First-principles data

With r2SCAN meta-GGA, we obtain for Li3CmS3 in R-3 a Vzz(Li) of -0.04 ×10²¹ V/m², an EFG asymmetry parameter η at the Li site of 0.37, a size of the Li NMR quadrupolar coupling CQ of 0.039 MHz, a highest ν_NQR(Li) of 0.020 MHz, a Vzz(S) of 1.51 ×10²¹ V/m² and an EFG asymmetry parameter η at the S site of 0.27. With r2SCAN meta-GGA, we obtain for Hf6 Sb2 Sn1 in No. 189 a Vzz(Sn) of -12.6 ×10²¹ V/m², an EFG asymmetry parameter η at the Sn site of 0.00, a Vzz(Sb) of 4.82 ×10²¹ V/m², an EFG asymmetry parameter η at the Sb site of 0.00, a size of the Sb NMR quadrupolar coupling CQ of 63.3 MHz and a highest ν_NQR(Sb) of 19.0 MHz. Calculations on pseudo-scheelite CsReO4 with r2SCAN meta-GGA yield a Vzz(Cs) of -5.54 ×10²¹ V/m², an EFG asymmetry parameter η at the Cs site of 0.29, a size of the Cs NMR quadrupolar coupling CQ of 0.459 MHz, a highest ν_NQR(Cs) of 0.098 MHz, a Vzz(Re) of -0.53 ×10²¹ V/m² and an EFG asymmetry parameter η at the Re site of 0.76. Calculations on LaRhSi in P21/c with r2SCAN meta-GGA yield a Vzz(La) of -3.22 ×10²¹ V/m², an EFG asymmetry parameter η at the La site of 0.63, a size of the La NMR quadrupolar coupling CQ of 16.0 MHz, a highest ν_NQR(La) of 3.29 MHz, a Vzz(Rh) of 18.3 ×10²¹ V/m² and an EFG asymmetry parameter η at the Rh site of 0.38. With r2SCAN+rVV10, we obtain for Ag1 Ba2 Pu1 S5 in No. 36 a Vzz(Ag) of 4.49 ×10²¹ V/m² and an EFG asymmetry parameter η at the Ag site of 0.30. Calculations on Ba3 O9 Pd2 Sc1 in No. 164 with r2SCAN meta-GGA yield a Vzz(Sc) of 0.16 ×10²¹ V/m², an EFG asymmetry parameter η at the Sc site of 0.00, a size of the Sc NMR quadrupolar coupling CQ of 0.838 MHz and a highest ν_NQR(Sc) of 0.179 MHz. With r2SCAN meta-GGA, we obtain for Ba1 O13 Ti6 in No. 2 a Vzz(Ba) of -1.80 ×10²¹ V/m², an EFG asymmetry parameter η at the Ba site of 0.81, a size of the Ba NMR quadrupolar coupling CQ of 10.3 MHz and a highest ν_NQR(Ba) of 5.67 MHz. Calculations on Ga1 Ta3 in No. 63 with r2SCAN meta-GGA yield a Vzz(Ga) of -1.77 ×10²¹ V/m², an EFG asymmetry parameter η at the Ga site of 0.38, a size of the Ga NMR quadrupolar coupling CQ of 7.31 MHz and a highest ν_NQR(Ga) of 3.75 MHz. Calculations on K6 Mo4 O21 U2 in No. 2 with r2SCAN meta-GGA yield a Vzz(U) of 82.4 ×10²¹ V/m² and an EFG asymmetry parameter η at the U site of 0.37. Calculations on Ga1 Nb1 Rh1 in No. 194 with r2SCAN meta-GGA yield a Vzz(Ga) of 2.76 ×10²¹ V/m², an EFG asymmetry parameter η at the Ga site of 0.00, a size of the Ga NMR quadrupolar coupling CQ of 11.4 MHz and a highest ν_NQR(Ga) of 5.72 MHz. Calculations on Ge1 Ni8 Si2 in No. 71 with r2SCAN meta-GGA yield a Vzz(Ge) of -1.68 ×10²¹ V/m², an EFG asymmetry parameter η at the Ge site of 0.12, a size of the Ge NMR quadrupolar coupling CQ of 7.94 MHz, a highest ν_NQR(Ge) of 1.32 MHz, a Vzz(Si) of -0.87 ×10²¹ V/m² and an EFG asymmetry parameter η at the Si site of 0.79. Calculations on As1 Se4 Sn2 in No. 9 with r2SCAN+rVV10 yield a Vzz(As) of -9.63 ×10²¹ V/m², an EFG asymmetry parameter η at the As site of 0.11, a size of the As NMR quadrupolar coupling CQ of 72.4 MHz and a highest ν_NQR(As) of 36.3 MHz. Calculations on Ce1 K3 Se6 Sn2 in No. 12 with r2SCAN+rVV10 yield a Vzz(Sn) of -0.26 ×10²¹ V/m² and an EFG asymmetry parameter η at the Sn site of 0.04. With r2SCAN meta-GGA, we obtain for ordered Cs1.5Na0.5BeH4 in No. 164 a Vzz(Na) of 0.33 ×10²¹ V/m², an EFG asymmetry parameter η at the Na site of 0.00, a size of the Na NMR quadrupolar coupling CQ of 0.838 MHz, a highest ν_NQR(Na) of 0.419 MHz, a Vzz(Be) of -0.149 ×10²¹ V/m² and an EFG asymmetry parameter η at the Be site of 0.00. Calculations on orthorhombic Fe3B in Pnma with r2SCAN meta-GGA yield a Vzz(B) of 0.26 ×10²¹ V/m², an EFG asymmetry parameter η at the B site of 0.30, a size of the B NMR quadrupolar coupling CQ of 0.259 MHz and a highest ν_NQR(B) of 0.131 MHz. Calculations on CsScCl2F2 in P4/mmm with r2SCAN+rVV10 yield a Vzz(Cs) of -4.58 ×10²¹ V/m², an EFG asymmetry parameter η at the Cs site of 0.00, a size of the Cs NMR quadrupolar coupling CQ of 0.380 MHz, a highest ν_NQR(Cs) of 0.081 MHz, a Vzz(Sc) of 2.82 ×10²¹ V/m² and an EFG asymmetry parameter η at the Sc site of 0.00.